{"compound": "GaIn4N5", "space_group": "P21", "system": "(100) facet", "method": "DFT-r2SCAN", "surface energy [J/m2]": 1.63}